Simulation summary

gallium niobate (F4̄3m, No. 216), +1.5% uniaxial strain along [110]
functional: DFT (PBEsol)
strain energy per atom: 0.891 meV/atom
σ (uniaxial, tension positive): 0.771 GPa